Calculated properties

crystal; space group; system; theory; remark; result
monoclinic Li3H3N2; Pm, no. 6; S_N (4-fold site), 1 in 8; LDA; doubtful; "net spin magnetic moment per cell 0.137 μ_B; largest atomic spin magnetic moment 0.006 μ_B"
rhombohedral Sc5N4; R-3m, no. 166; -; PET-OMAD-S (machine-learned potential); -; compression modulus 151 GPa
trigonal Cd4Zn4S7Se; P3m1, no. 156; -; HISS; -; "theoretical maximum gap around the Fermi energy 2.773 eV; theoretical gap between the highest occupied and lowest unoccupied levels 2.773 eV"
Hf3CSb; Cmcm; -; MACE-MPA-0 (machine-learned potential); -; lowest zone-center optical phonon frequency (negative if imaginary) 73.05 cm^-1
D022 vanadium trialuminide; -; Pb_Al (site 1 of 2), 1 in 27; BEEF-vdW; -; substitution energy 2.7 eV
trigonal Mg2PbF6; P-31m, no. 162; (11-20) face, 10.6 Å film; LDA; -; ionization potential 7.9 eV
CoAsS; Pca21; -; HSE06; -; formation enthalpy -0.5 eV per atom
monoclinic LaTeO4F; C2/m, no. 12; Vac_O× (site 1 of 3), 28-atom cell, from the pure elements; r2SCAN+D4; doubtful: it includes the strain energy of another functional's geometry; defect formation energy 0.7 eV
D03 Fe3Ga; -; Mg_Fe (next to 8 Fe), 1 in 24; PBEsol+DMFT; -; "largest lasting magnetic moment of any d shell in the paramagnetic regime 2.388 μ_B; largest instantaneous d-shell magnetic moment 2.652 μ_B"
tetragonal Y3PSb2; I4/mmm, no. 139; -; r2SCAN; -; formation enthalpy -1.5 eV per atom
CrPd2Au; P4/mmm; Pt substituting for Au, 1 in 8; AM05; doubtful: it includes the strain energy of another functional's geometry; substitution energy -0.2 eV
cubic IrCoCuAl; F-43m, no. 216; (110) face, 8.2 Å film; HSE03; -; theoretical band-gap energy 0.0 eV
hexagonal MgAlB4; P6/mmm, no. 191; (11-20) face, 4.5 Å film; r2SCAN; -; N(E) within ~0.2 eV of E_F 0.264 states/eV per atom
orthorhombic CaPb4S5; Immm, no. 71; Vac_S× (site 1 of 3), 30-atom cell, from the pure elements; SCAN; doubtful: it includes the strain energy of another functional's geometry; defect formation energy 3.1 eV
rhombohedral MnCr2GeS6; R3, no. 146; Cu_i×, 30-atom cell; r2SCAN; -; "net spin magnetic moment per cell 31.97 μ_B; largest atomic spin magnetic moment 4.310 μ_B"
In2Ga6N7Sb; Pm; -; r2SCAN; -; N(E) within ~0.4 eV of E_F 0.093 states/eV per atom
MnCu3Al4; P4/mmm; (110) surface, 6.2 Å film; HSE06; doubtful: it includes the strain energy of another functional's geometry; surface formation energy 1.0 J/m2
rhombohedral B7P2As3Sb2; R3m, no. 160; Si_B (next to 1 As and 3 P), 1 in 28; LDA; -; theoretical gap between the highest occupied and lowest unoccupied levels 0.000 eV
Hf3Se; I-4; (100) surface, 10.8 Å film; r2SCAN; -; work function 3.3 eV
Y3Sc7; -; (100) slab, about 8 Å thick ({110} on the underlying cubic axes), with Hf for the outermost Sc; rMS-RPBEl; -; N(E) within ~0.2 eV of E_F 1.654 states/eV per atom
rhombohedral chromium gallium carbide (Cr2GaC); R3m, no. 160; (11-20) face, 4.2 Å film; PBEsol; doubtful: differences from other cells or methods may come from unequal k-meshes, smearings or other settings; largest atomic spin magnetic moment 1.274 μ_B
Fe9PtNi2; P4/mmm; Ag substituting for Fe (next to 8 Fe), 1 in 18; PET-OMat-S (machine-learned potential); -; substitution energy 1.2 eV
TiCoAl; P63/mmc; -; SevenNet-l3i5 (machine-learned potential); -; lowest zone-center optical phonon frequency (negative if imaginary) 54.40 cm^-1
trigonal CaMg2PBi; P3m1, no. 156; -; PET-OMAD-S+D3(BJ) (machine-learned potential); -; formation enthalpy -0.7 eV per atom